DFT results

orthorhombic Co4Nb3Ge4 (Immm) was studied in DFT-r2SCAN, where its average volume per atom equals 13.8 Å3/atom.